SnIrY (space group Pnma, orthorhombic) by r2SCAN meta-GGA → unscreened plasma energy of free electrons 3.94 eV, least unscreened plasma energy over polarisations 3.03 eV, lowest plasmon 15.60 eV, sunlight absorbed by an opaque piece 45 %, daylight through a 10 nm film 32 %, width of hyperbolic range 0.00 eV
MoBiO4 (space group Cmcm, orthorhombic) by r2SCAN+U → spin polarisation of current 100 %
Ga6Pt7Mg4 (space group Im-3m, cubic) by r2SCAN meta-GGA → reflectance (450 nm) 51 %, reflectance (550 nm) 47 %, reflectance (633 nm) 54 %, reflectance (650 nm) 55 %
WZrBaN4 (space group P21/m, monoclinic) by r2SCAN + spin-orbit coupling → r2SCAN gap with the coupling 2.20 eV
CsPbCrCl6 (space group P312) by r2SCAN+U+rVV10 → electron effective mass 21.00 electron masses
TiSnS4 (space group C2/m) by r2SCAN+rVV10 → elastic constant (C44) 35.4 GPa, elastic constant (C55) 23.8 GPa, elastic constant (C66) 18.2 GPa, elastic constant (C15) -7.3 GPa, elastic constant (C25) -10.2 GPa, elastic constant (C35) -30.1 GPa
HgCuAg2Cl6 (space group P1, triclinic) by r2SCAN+rVV10 → sizes of spin moments (with spin-orbit coupling, Cu) 0.54 μB
FeCa2SbO6 (space group I4/m, tetragonal) by r2SCAN+U → sizes of spin moments (with spin-orbit coupling, Fe) 4.00 μB
PtCaTl2O6 (space group P21/c, monoclinic) by r2SCAN meta-GGA → volume 13 Å³ per atom
BaCaGa2Al2 (space group P-3m1) by r2SCAN meta-GGA → mean Bader basin volume (Ba) 30.4 Å³, mean Bader basin volume (Ca) 15.3 Å³, mean Bader basin volume (Ga) 37.1 Å³, mean Bader basin volume (Al) 19.8 Å³
SnAu3Sr2Ge4 (space group P-4m2, tetragonal) by r2SCAN meta-GGA → interband ε2 (0.5 eV) 113, interband ε2 (0.75 eV) 62, interband ε2 (1 eV) 30, interband ε2 (1.25 eV) 22, interband ε2 (1.5 eV) 16, interband ε2 (2 eV) 19
RuCaBN (space group P4/nmm, tetragonal) by r2SCAN meta-GGA → states at the Fermi level 0.40 per eV per atom
ScCs3Sb2Te6 (space group C2/m, monoclinic) by r2SCAN+rVV10 → nearest neighbours (Sc–Te) 2.97 Å, nearest neighbours (Sb–Te) 3.08 Å, nearest neighbours (Cs–Te) 3.75 Å
Zn5Cu2Ni (space group I4/mmm, tetragonal) by r2SCAN meta-GGA → interband ε2 (3 eV) 12, interband ε2 (5 eV) 7.0
cesium arsenide (space group P63cm, hexagonal) by r2SCAN+rVV10 → elastic constant (C11) 20.1 GPa, elastic constant (C12) 7.0 GPa, elastic constant (C13) 5.4 GPa, elastic constant (C33) 26.0 GPa, elastic constant (C44) 3.6 GPa
Al4ZnNi2Hf (space group I4/mmm, tetragonal) by r2SCAN meta-GGA → interband ε2 (0.5 eV) 39, interband ε2 (0.75 eV) 44, interband ε2 (1 eV) 25, interband ε2 (1.25 eV) 20, interband ε2 (1.5 eV) 18, interband ε2 (2 eV) 16
Y3Mg3Rh2Al (space group P-62m) by r2SCAN meta-GGA → states at the Fermi level per eV per atom of its element (Y 4d) 0.85, states at the Fermi level per eV per atom of its element (Rh 4d) 0.33, states at the Fermi level per eV per atom of its element (Al 3p) 0.68
AgCsHBr3 (space group C2/m, monoclinic) by r2SCAN+rVV10 → formation energy -0.9 eV per atom
Bi4Cs6O9 (space group P-1, triclinic) by r2SCAN meta-GGA → mean Bader basin volume (Cs) 35.6 Å³, mean Bader basin volume (Bi) 27.5 Å³, mean Bader basin volume (O) 18.2 Å³
GaHgNaF6 (space group P-31c, trigonal) by r2SCAN + spin-orbit coupling → valence spin splitting 0.00 meV, valence spin splitting coefficient α 0.00 eV Å, conduction spin splitting 0.00 meV, conduction spin splitting coefficient α 0.00 eV Å
Sn3Pd4Ca2As (space group P-4m2, tetragonal) by r2SCAN meta-GGA → electrons per atom (filled shells, Pd 4d) 9.4, band centre from the Fermi level (filled shells, Pd 4d) -3.40 eV, electrons per atom (filled shells, Sn 5s) 1.5, band centre from the Fermi level (filled shells, Sn 5s) -7.64 eV, electrons per atom (filled shells, Sn 5p) 2.9, band centre from the Fermi level (filled shells, Sn 5p) -2.94 eV
Zr2CuAu (space group Pmma) by r2SCAN meta-GGA → interband ε2 (3 eV) 15, interband ε2 (5 eV) 9.6
C17H20N2O (space group P1) by r2SCAN+rVV10 → formation energy -0.1 eV per atom
GaSiSe (space group R-3m, rhombohedral) by HSE06 hybrid DFT → computed least direct gap 1.56 eV, computed band gap with spin-orbit coupling 1.55 eV
C8H5F2N3S (space group P21/c, monoclinic) by r2SCAN+rVV10 → electron mass (along a) 2.5 m_e, electron mass (normal to the ab plane) 16 m_e, electron mass (along b) 21 m_e
AuPtBa2N (space group P4/mmm, tetragonal) by r2SCAN+rVV10 → states at the Fermi level 0.39 per eV per atom
Na3MnV3S8 (space group R-3m) by r2SCAN meta-GGA → volume 19 Å³ per atom
Al12ZnY4 (space group Im-3m, cubic) by r2SCAN meta-GGA → electrons per atom (filled shells, Y 4d) 2.5, band centre from the Fermi level (filled shells, Y 4d) -2.49 eV, electrons per atom (filled shells, Zn 3d) 9.9, band centre from the Fermi level (filled shells, Zn 3d) -8.20 eV, electrons per atom (filled shells, Al 3p) 2.2, band centre from the Fermi level (filled shells, Al 3p) -3.48 eV
Ba2CaLa (space group P4mm) by r2SCAN meta-GGA → absorption of a small sphere in water (400 to 700 nm) 42 μm²/μm³, absorption of a small sphere in water (700 to 1350 nm) 7.7 μm²/μm³
CaTl2RbCl5 (space group Immm, orthorhombic) by r2SCAN+rVV10 → electron effective mass 1.50 electron masses
AuPt4Ca2Ge3 (space group P-4m2, tetragonal) by r2SCAN meta-GGA → absorption of a small sphere in water (400 to 700 nm) 24 μm²/μm³, absorption of a small sphere in water (700 to 1350 nm) 6.1 μm²/μm³
Sr2Rh4Sb3As (space group P-4m2) by r2SCAN meta-GGA → plasma frequency 3.84 eV, rms Fermi velocity 4.88 ×10⁵ m/s, resistivity times mean free path 17.1 ×10⁻¹⁶ Ω m², lowest plasma frequency 2.03 eV, highest plasma frequency 4.48 eV, resistivity times mean free path along best axis 12.5 ×10⁻¹⁶ Ω m²